First-principles data

- monoclinic Ag2CdSnS3Se (space group Cm): mBJ mean electron mass 0.23 m_e
- monoclinic ZrSnSe4 (space group P21/m): r2SCAN+D3(BJ) (remark: doubtful) mean electron mass 0.80 m_e
- triclinic ScSeS (space group P-1): r2SCAN-L (remark: doubtful) mean electron mass 0.64 m_e
- CsAuClF2 (space group C2/m): r2SCAN (remark: doubtful) mean electron mass 6.52 m_e
- LiFeSn2O6 (space group R3): MS-B86bl (remark: doubtful) mean electron mass 3.31 m_e
- rhombohedral Cu3VSe3S (space group R3m): PBEsol mean electron mass 1.50 m_e
- monoclinic CsRbK2Pt2Te4 (space group C2): TPSS (remark: doubtful) mean electron mass 0.45 m_e
- monoclinic Rb3Tl3Cl2Br4 (space group Cm): PBEsol mean electron mass 0.75 m_e
- trigonal ordered In0.5Ga0.5Se (space group P3m1), ultrathin sheet, layer count 2: rev-vdW-DF2 mean electron mass 0.14 m_e
- monoclinic Sr5N2SeS (space group Cm): LDA mean electron mass 0.25 m_e
- rhombohedral H3OBr (space group R3m), ultrathin sheet, layer count 3: TASK (remark: doubtful: the result may have an error that comes from the set-up or the analysis) mean electron mass 0.84 m_e
- monoclinic BaCaTiSe4 (space group P21/m): PBEsol mean electron mass 1.01 m_e